DFT results

Sr3AlN3 (space group P63/m) by DFT-PBE => formation energy -0.78 eV per atom
Ga3Al3AsP5 (space group Cm) by DFT-r2SCAN => formation energy -0.62 eV per atom
Sc₂In₂AlN₅ (space group Imm2, orthorhombic) by SevenNet-0 (machine-learned potential) => formation energy -0.85 eV per atom
diiron arsenide (space group P6̄2m, hexagonal) by PET-OMat-S (machine-learned potential) => formation energy -0.04 eV per atom
Mg₃TeSe₂ (space group Cmc2₁, orthorhombic) by DFT (LDA) => formation energy -1.05 eV per atom
Ga₂AlP₂As (space group P3m1, trigonal) by DFT-PBEsol => formation energy -0.41 eV per atom
Sn3PbS4 (space group Pm-3m) by SevenNet-l3i5 (machine-learned potential) => formation energy -0.44 eV per atom
SnGeSeTe (space group Pm) by MACE-MPA-0 (machine-learned potential) (remark: doubtful: it includes the strain energy of another functional's geometry) => formation energy -0.24 eV per atom